compound	symmetry	case	method	remark	result	experiment
NbO$_2$I	Pnma	-	r2SCAN+D4	-	G-modulus 26 GPa; E 64 GPa	-
tetragonal barium peroxide(001) surface	-	-	DFT-r2SCAN	-	valence band maximum below the vacuum level 4.59 eV	-
Ba$_3$Sc(CO$_3$)F$_7$	Cmcm	-	BSE on r2SCAN	-	C K-edge linear dichroism 25.90 Mb; E$_{CBM}$ − E$_{peak}$ for the first C K-edge XANES peak (BSE) 5.3 eV	-
1T-niobium ditelluride	P-3m1	-	vdW-DF-cx	-	net magnetic moment μ 0.00 μB/atom	-
V$_3$GaN	Cmcm	-	DFT-r2SCAN	-	theoretical density 6.64 g/cm³; decomposition energy (negative if stable) 4 meV/atom; cohesion energy 5.10 eV/atom; DOS at the Fermi level 0.49 per eV per atom	-
LaRh$_6$Si$_4$	P-6m2	-	DFT-r2SCAN	-	minimum plasma frequency over all directions 3.25 eV; ω$_p$ (maximum over directions) 3.78 eV; rms Fermi velocity 4.64 10⁵ m/s; ρ$_{0λ}$ 20.4 10⁻¹⁶ Ω m²; ρ × λ (best axis) 17.6 10⁻¹⁶ Ω m²; ρλ along the worst axis 22.2 10⁻¹⁶ Ω m²	-
sodium tellurite	P2$_1$/c	-	G0W0 with the Bethe-Salpeter equation (from r2SCAN)	-	computed optical band gap (G0W0-BSE) 4.81 eV; lowest G₀W₀-BSE excitation energy at Q = 0 4.87 eV; computed exciton binding energy included in the optical gap 0.75 eV	-
Ti$_5$MnSb$_2$	I4/mcm	-	DFT-r2SCAN	-	bulk modulus B$_0$ 113 GPa	-
Sc$_6$Ni$_2$Si	P-62m	-	DFT-r2SCAN	-	middle principal plasma frequency normalised by the highest 1; solar absorptance α$_s$ (flat surface) 45 %; luminous transmittance in daylight (10 nm film) 31 %; LSPR quality factor −ε′/ε″ (λ = 633 nm) 0.00; R at 633 nm 48 %; ΔR between polarizations at 633 nm 8 points	-
Sc$_3$MgNi$_4$	R-3m	-	Meep, on r2SCAN	-	contrast for dense lines and spaces on the mask 93.4 %; two-pitch best-focus delta of the mask 13.2 nm	-
Li$_3$Pd$_4$Te	I4/mmm	-	r2SCAN+rVV10	-	net magnetic moment μ 0.00 μB/atom	-
Nd4CS2	Cmmm	-	r2SCAN, with independent particles	-	film extinction coefficient at 365 nm 1.42; index of refraction of the film at 365 nm 2.10	-
In$_4$SnSe$_4$(210) surface	Pa-3	-	DFT-r2SCAN	-	γ$_{surf}$ 0.51 J/m^2	-
Fe7Co2	P-3m1	-	DFT-r2SCAN	-	net magnetic moment μ 2.45 μB/atom	-
SrNi2Ge	P63/mmc	-	r2SCAN, for the best-conducting or the mean polarisation	above a zero of ε1 at 2.28 eV that is too damped to count	first plasmon energy E$_p$ (best-conducting or mean polarisation) 12.35 eV	-
BaBi$_2$O$_4$	C2/m	-	DFT-r2SCAN	-	theoretical density 6.83 g/cm³; decomposition energy (negative if stable) -29 meV/atom; cohesion energy 4.40 eV/atom	-
Sr2LuBiO6	P21/c	-	DFT-HSE06	-	lattice thermal conductivity along the most conductive direction at 300 K from the Boltzmann transport equation with HSE06 4.03 W/mK	-
ScNiGe	Pnma	-	phonons alone in r2SCAN, at 300 K	-	r2SCAN electron mean free path at 300 K 5.8 nm	-
RbLiO	Pnma	-	optB86b-vdW	-	ω$_{max}$(Γ) without LO-TO splitting 677 cm-1	-
Ni2InSbO6	R3	-	r2SCAN+U	-	bulk modulus B$_0$ 186 GPa	-
LaHfN$_2$	R-3m	-	r2SCAN, from the Fermi surface	-	⟨ω$_p$⟩ 5.29 eV	-
rucklidgeite (PbBi2Te4)	R-3m	temperature: 600, bands: hse06, carriers: holes, doping: 19	perturbation theory (r2SCAN)	-	electronic dielectric constant supplied to AMSET 24.6	-
BiInO$_4$	Cmmm	-	DFT-HSE06	-	net magnetic moment μ 0.00 μB/atom	-
YCu$_3$Se$_3$	R-3	-	DFT-HSE06	-	computed lowest direct bandgap 2.06 eV	YCu3Se3 (trigonal, P-3): band gap = 0.88 eV (thermal gap from conductivity)